Simulation summary

With GGA-PBEsol, we obtain for BaRuO3 [P21/m] a polycrystalline shear modulus in the Voigt-Reuss-Hill approximation of 60.42 GPa, an E_Hill of 157.2 GPa, a Hill-averaged Poisson ratio of 0.301, a longitudinal wave velocity of the polycrystalline aggregate of 5.504 km s⁻¹ and a transverse acoustic velocity vT in polycrystalline form of 2.937 km s⁻¹.
With TM, we obtain for tetragonal BaAgGa3 [I4mm, #107] (+3.38% shear strain between [001] and [100]) a density of states N(E) averaged over approximately EF ± 0.2 eV of 0.422 states/eV per atom, a total energy per atom referenced to zero strain of 3.698 meV/atom and a shearing stress of 1.426 GPa.
With DFT-LDA, we obtain for trigonal TiZrPtS6 [P3m1, #156] (at 2 GPa) a density of states N(E) averaged over approximately EF ± 0.2 eV of 0.157 states/eV per atom.
With GGA-PBEsol, we obtain for monoclinic MnFe2PtNi2 [P2/m, #10] a density of states N(E) averaged over approximately EF ± 0.2 eV of 0.791 states/eV per atom, a spin polarization P close to the Fermi level of -20.58 % and a maximum site-projected spin moment of 2.885 μ_B.
With RPA@r²SCAN, we obtain for tetragonal VSiP [P4/nmm, #129] an enthalpy of formation of -0.5 eV atom⁻¹.
Calculations on monoclinic TiWAl6 [C2/m, #12] (+0.5% uniaxial strain along [100]) with r²SCAN yield a calculated Eg of 0.0 eV.
With HSE, we obtain for monoclinic SnGeSTe [Pm, #6] a calculated Eg of 0.8 eV.
With MVS, we obtain for pyrite-type PtO2 a photon energy at which the absorption coefficient reaches 10 μm⁻¹ of 1.842 eV, a reflectivity R(λ = 589 nm) of 28.74 %, an optical constant n at 589 nm of 3.196, an extinction coefficient at 589 nm of 0.577, an optical constant n at 193 nm of 1.893 and an extinction coefficient at 193 nm of 2.283.
Calculations on Mg4NiRhPt2Sb4 [I222] with HSE yield a density of states N(E) averaged over approximately EF ± 0.4 eV of 0.377 states/eV per atom.
With GGA-PBEsol, we obtain for trigonal AuCo5Sn6 [P-3m1, #164] a density of states N(E) averaged over approximately EF ± 0.4 eV of 0.791 states/eV per atom, a spin polarization P close to the Fermi level of -27.68 % and a maximum site-projected spin moment of 0.842 μ_B.
With r²SCAN+D3(BJ)-ATM, we obtain for TiZr6Bi [R-3] a cell volume per atom of 22 Å3/atom.
With HSE, we obtain for rhombohedral Pb3SnHgTe5 [R3m, #160] a cell volume per atom of 33 Å3/atom.